Calculations on Ag substituting for Al at the Σ5 (310)[001] symmetric tilt grain boundary in RuAl with the CsCl structure (one solute per 0.84 nm² of boundary area) with RPBE (remark: not checked against measurements) yield a ΔE_seg for the lowest-energy segregation site, bulk RuAl substitutional reference (negative = attractive) of -1.62 eV.